First-principles data

| Formula | Space group | System | Functional | Largest As–ligand distance in the first coordination shell [angstrom] | Relative change in the (010) interplanar spacing [%] |
|---|---|---|---|---|---|
| InGa₃As₄ | Pmm2 | (010) plane strained biaxially by -1% | HSE06 | 2.615 | 0.580 |